Compound	Symmetry	System	Method	Remark	Substitution energy E_sub [eV]
orthorhombic La2CuO4	-	indium dopant on a copper site (In_Cu), site fraction 1/4	HSE06	doubtful: it includes the strain energy of another functional's geometry	-1.33
HfSe3	P21/m	Au substituting for Hf, 1 in 8	optB88-vdW	doubtful: it includes the strain energy of another functional's geometry	5.49
Pb4CdTe5	C2/m	Al substituting for Pb (site 2 of 2), 1 in 12	PBEsol	-	0.55
Rb2K4SbBi	P-6m2	Ba substituting for Rb (next to 3 Bi and 6 K), 1 in 6	HSE06	doubtful: it includes the strain energy of another functional's geometry	-0.50
NbNi14Zn	P4/mmm, #123	ruthenium dopant on a nickel site (Ru_Ni) (site 4 of 5), site fraction 1/28	optB88-vdW	doubtful: it includes the strain energy of another functional's geometry	0.67
Sc2HfN3	P-3m1, #164	phosphorus dopant on a nitrogen site (P_N) (next to 3 Hf and 3 Sc), site fraction 1/12	HSE06	-	3.45
LaPd5P	P4/mmm, #123	selenium dopant on a phosphorus site (Se_P), site fraction 1/4	PBEsol	-	1.17
Ra2ScPtO6	Fm-3m	S substituting for O, 1 in 24	r2SCAN+rVV10	-	3.23
CrPt5P	P4/mmm	Co substituting for Cr, 1 in 4	PBEsol	-	0.92
hexagonal WN	P-6m2, #187	zinc dopant on a tungsten site (Zn_W), site fraction 1/18	SevenNet-0 (machine-learned potential)	-	0.78
monoclinic ZnWO4	-	scandium dopant on a zinc site (Sc_Zn), site fraction 1/4	PBEsol	-	-4.10
RbLaTl2Br6	R3, #146	cesium dopant on a rubidium site (Cs_Rb), site fraction 1/4	r2SCAN	-	-0.05